L21 Rh2MnSn
functional: vdW-DF2
remark: in its own antiferromagnetic order
net magnetization: 0.00 μ_B/atom
measured: saturation moment per atom 0.775 μB (L2_1)